DFT results

DFT (PBE) run on Ag₂CuSn intermetallic in #187 finished: formation energy = 0.18 eV/atom
DFT (PBE) run on HoNi4B in P6/mmm finished: formation energy = -0.51 eV/atom
DFT (PBEsol) run on Al4Te in P42/nmc finished: formation energy = 0.22 eV/atom
DFT (PBEsol) run on MnRuSn₄ intermetallic in #97 finished: formation energy = -0.13 eV/atom
MACE-MPA-0 (machine-learned potential) run on calcium germanide CaGe₂ in #65 (remark: doubtful: it relaxed to a cell whose proportions differ from the given one's by over 8%) finished: formation energy = -0.39 eV/atom
BLYP run on La₃Co₂ intermetallic in #148 finished: formation energy = -0.04 eV/atom
MS2 run on ordered In₀.₅Ga₀.₅Se in #23 (remark: doubtful: it includes the strain energy of another functional's geometry) finished: formation energy = -0.41 eV/atom
AM05 run on ordered Sn₀.₁Ge₀.₉ in #160 (remark: doubtful: it includes the strain energy of another functional's geometry) finished: formation energy = 0.03 eV/atom
DFT (LDA) run on SbNbTe4 in Cmmm finished: formation energy = 0.02 eV/atom
PET-OMat-S (machine-learned potential) run on Sn₆Ge₂SSe₅Te₂ in #6 finished: formation energy = -0.32 eV/atom
DFT (PBE) run on Y₄Co₂NiAl₁₆ intermetallic in #123 finished: formation energy = -0.49 eV/atom
SevenNet-l3i5 (machine-learned potential) run on Pb3Si5 in C222 finished: formation energy = 0.33 eV/atom
revPBE run on HfGeSi₂O₈ in #1 (remark: doubtful: it includes the strain energy of another functional's geometry) finished: formation energy = -2.35 eV/atom
DFT (PBEsol) run on ordered Ge₀.₅Si₀.₅O₂ in #65 (remark: doubtful: it includes the strain energy of another functional's geometry) finished: formation energy = -2.22 eV/atom
revTPSS run on LuPb₂AsO₆ in #123 (remark: doubtful: it includes the strain energy of another functional's geometry) finished: formation energy = -1.64 eV/atom
DFT (PBE) run on Ag₂Ni₃Sn₂ intermetallic in #8 (remark: doubtful: it includes the strain energy of another functional's geometry) finished: formation energy = 0.12 eV/atom
DFT (PBE) run on PtSiCSn in #156 finished: formation energy = 0.12 eV/atom
MACE-MPA-0 (machine-learned potential) run on CuCrTiS4 in Ima2 finished: formation energy = -0.91 eV/atom
r2SCAN+rVV10 run on ordered HfS₁.₅Se₀.₅ in #156 (remark: doubtful: it includes the strain energy of another functional's geometry) finished: formation energy = -1.79 eV/atom
PBE+U run on europium vanadium oxide Eu₂V₂O₅ in #46 finished: formation energy = -2.80 eV/atom
rev-vdW-DF2 run on ordered Mo₀.₅W₀.₅Se₂ in #187 finished: formation energy = -0.62 eV/atom
DFT (PBE) run on LiNbSO in #44 finished: formation energy = -1.60 eV/atom
DFT (PBE) run on osmium silver sulfide OsAgS₃ in #161 finished: formation energy = 0.06 eV/atom
revTPSS run on GeBiSbS₄ in #119 (remark: doubtful: it includes the strain energy of another functional's geometry) finished: formation energy = -0.21 eV/atom
DFT (PBEsol) run on MgCo6Ga6 in P6/mmm finished: formation energy = -0.24 eV/atom
DFT (r2SCAN) run on TiSiO₄ in #3 finished: formation energy = -3.13 eV/atom
DFT (LDA) run on Zr3Si3N8 in R3 (remark: doubtful: it includes the strain energy of another functional's geometry) finished: formation energy = -1.45 eV/atom
DFT (PBEsol) run on NbV3Si4 in Pmmm finished: formation energy = -0.38 eV/atom
MACE-MPA-0 (machine-learned potential) run on CoRh intermetallic in #156 finished: formation energy = 0.08 eV/atom
DFT (r2SCAN) run on strontium hafnium titanium oxide Sr₂HfTiO₆ in #25 (remark: doubtful: it includes the strain energy of another functional's geometry) finished: formation energy = -3.58 eV/atom
DFT (PBEsol) run on GaAlAsSb in #156 finished: formation energy = -0.22 eV/atom
MACE-MPA-0 (machine-learned potential) run on Al₂Si₂O₇ in #15 finished: formation energy = -3.05 eV/atom; vs experiment: Al2Si2O7 (metakaolinite): formation enthalpy = -792.7 kcal/mol (298 K)